DFT results

Task: estimate the DFT-PBEsol result for ordered In$_{0.75}$Al$_{0.25}$As$_{0.5}$P$_{0.5}$ (Cm) (superlattice period 4 + 4).
Answer: mean separation ⟨d⟩ between arsenic and its 4 closest neighbors 2.579 Å and mean separation ⟨d⟩ between phosphorus and its 4 closest neighbors 2.514 Å

Task: estimate the SevenNet-0 (machine-learned potential) result for BaSrO4 (C2/m) (2 + 2 superlattice).
Answer: formation energy -1.86 eV atom⁻¹

Task: estimate the PBE0@PBE result for a nanosheet of HfSSe.
Answer: valence band maximum below the vacuum level 6.57 eV

Q: What does PET-OMAD-S (machine-learned potential) give for TaNbCS (Imm2)?
A: The Debye characteristic temperature from elastic data is 526.1 K.